DFT results

We ran r2SCAN+rVV10 on a surface Si atom (bonded to 3 Si, and to O of the adsorbate; 0.4 Å below the adsorbate-free surface's top heavy atom) beside intact adsorbed CO2 on bare Si(100), with buckled dimers (p(2×2)) (coverage 0.85 per nm²) and found that its shortest bond length Si-Si is 2.33 Å, its longest bond length Si-Si is 2.34 Å and its bond length Si-O (to the adsorbate) is 1.73 Å. When a surface Si atom (bonded to 2 Si and 4 Ti, and to Si of the adsorbate; level with the adsorbate-free surface's top heavy atom) beside intact adsorbed Si2H6 on bare TiSi2 (001) substrate (C54 phase) (adsorbate coverage of 0.64 per nm²) is calculated with r2SCAN+rVV10 (remark: the thin slab distorts; the surface is metastable, as it has a lower form; partly dissociated, with a bond stretched by over 18%; at best metastable, as a reacted form is lower), the shortest bond length Si-Si is 2.52 Å, the longest bond length Si-Si is 2.56 Å, the shortest bond length Si-Ti is 2.61 Å, the longest bond length Si-Ti is 2.80 Å and the bond length Si-Si (to the adsorbate) is 2.36 Å.